Simulation summary

[DD-RSH-CAM] RbMo2O4F5 (Imm2): calculated band gap energy Eg from DD-RSH-CAM = 7.05 eV
[r²SCAN] Li2YGe2 (#139): total magnetic moment per atom = 0.0 Bohr magnetons per atom
[LDA] WC-type MoC(11-20) surface: surface energy per unit area = 4.0 J m⁻²
[r²SCAN] LiGdGe28Te6Se24 (#6) (remark: the magnetic order is undecided): maximum magnetic moment on an individual atom = 7.00 Bohr magnetons, saturation magnetisation μ_0M_s = 0.05 T, energetic preference for ferromagnetism over the lowest-lying alternative ordering = 0.0 meV per magnetic atom
[r²SCAN] Sc2In2Hf2N3 (#164): density = 8.73 g/cm3, energy relative to the most stable decomposition products = 114 meV per atom, atomisation energy per atom = 5.86 eV per atom, density of states at the Fermi energy = 0.56 per eV per atom
[r²SCAN] BaSnO3 (#148): formation energy from the elements = -2.4 eV per atom
[G0W0 from r2SCAN (with r2SCAN's spin-orbit coupling added)] AlAsO4 (#65): calculated Eg^dir (G0W0+SOC) = 4.56 eV, lowest direct bandgap relative to the fundamental bandgap (one-shot GW with spin-orbit interaction) = 0.00 eV
[r²SCAN] Li3MnAg4Sn4 (#215): total magnetic moment per atom = 0.3 Bohr magnetons per atom
[r²SCAN] Ti2Fe3Si (P63/mmc), dilute Cu solute: enthalpy of solution of Cu = 0.49 eV, dissolution energy of copper at saturation = 0.55 eV, Cu solute misfit volume ΔV = 1.4 Å^3, change in heat of solution ΔH_sol on going from the elemental reference to saturation = 0.06 eV
[r²SCAN] Ti7Ta5Pd16 (#123): total magnetic moment per atom = 0.0 Bohr magnetons per atom
[r²SCAN] TiP-type HfAs: bulk modulus B = 135 GPa
[r²SCAN] TaW4Pb (#129): atomic volume = 19 Å3/atom
[r2SCAN+rVV10] DyAl3C3(001) surface (#61): surface energy per unit area = 2.3 J m⁻²
[RPA, on RPBE's structures] NiPtAl2(110) surface (#225), sites: 2: RPA adsorption energy of CO = -0.69 eV
[r²SCAN] Ti2CSb (#166): formation energy from the elements = -0.7 eV per atom
[r²SCAN] PbLa6O4(PO4)4(-211) surface (#2), against: InP (remark: about 1.1 eV less on a face of like energy): ionisation potential from a semi-local functional = 6.67 eV, depth of the conduction band minimum below the vacuum level in semilocal DFT = 1.80 eV
[r²SCAN] Sc6Os6Ga16Al (Fm-3m): elastic shear modulus = 68 GPa, Young's modulus of elasticity = 172 GPa
[GGA-PBEsol] Ni2ZrSb (#194), compare: mixture: PBEsol band gap = 0.00 eV
[r2SCAN+rVV10] AlCr2N3 (#164): atomic volume = 9 Å3/atom
[r²SCAN] TbSiSe3 (#148): elastic shear modulus = 13 GPa, Young's modulus of elasticity = 31 GPa
[r²SCAN] ThGe (#63): density = 9.27 g/cm3, energy relative to the most stable decomposition products = 76 meV per atom, atomisation energy per atom = 5.74 eV per atom, density of states at the Fermi energy = 0.39 per eV per atom; vs experiment: ThGe (Fm-3m): density 9.17 g/cm³ (theoretical)
[r²SCAN] Ba2LuSi2O6F3 (#123): density = 4.46 g/cm3, energy relative to the most stable decomposition products = 110 meV per atom, atomisation energy per atom = 6.16 eV per atom
[r²SCAN] Chevrel-phase Mo3Se4: calculated band-gap energy = 0.0 eV; vs experiment: band gap 0 eV (Chevrel phase, a metal, no gap)
[r²SCAN] W5Ni2Rh3Ir6 (Pm): total magnetic moment per atom = 0.0 Bohr magnetons per atom
[r²SCAN] Zn2(NH2)F3 (#63): elastic shear modulus = 9 GPa, Young's modulus of elasticity = 24 GPa
[r²SCAN] MgTi3V2Si2O16 (#12): total magnetic moment per atom = 0.0 Bohr magnetons per atom
[HSE] LiLa2CuO2Te2 (#115): calculated Eg (direct) = 2.74 eV
[r²SCAN] WCoSi (#40): density = 12.54 g/cm3, energy relative to the most stable decomposition products = -67 meV per atom, atomisation energy per atom = 6.17 eV per atom, density of states at the Fermi energy = 0.22 per eV per atom
[r2SCAN+rVV10] CsCuAl2Te4 (Ima2): elastic shear modulus = 8 GPa, Young's modulus of elasticity = 20 GPa
[r²SCAN] Pt2Sb (#62): formation energy from the elements = -0.2 eV per atom
[r2SCAN+U] La15Cu16O45(BO3) (#8): maximum magnetic moment on an individual atom = 0.80 Bohr magnetons, saturation magnetisation μ_0M_s = 0.00 T
[r²SCAN] CoPt2 (#139): total magnetic moment per atom = 0.9 Bohr magnetons per atom